{"compound": "Fr2CuAgSO3", "space_group": "Cm", "method": "HSE06 hybrid DFT", "remark": "doubtful: the cell and its end members may not have kept one structure", "ΔE_mix vs. Amm2 Fr2CuAgO4 and Amm2 Fr2CuAgS4 [meV/atom]": 51.50}